GaP, vacancy-vacancy pair (VGa–VP), charge -3, spin 1/2, about Cs symmetry, nucleus: P with 4 Ga at 2.35 to 2.39 Å, 2.39 Å from the atom with the most spin, mean of 2 alike
functional: HSE06
remark: the isotropic part lacks core polarization
³¹P A-tensor principal component of least magnitude: 108 MHz
³¹P principal hyperfine coupling constant (intermediate in magnitude): 112 MHz
strongest principal phosphorus-31 hyperfine coupling: 155 MHz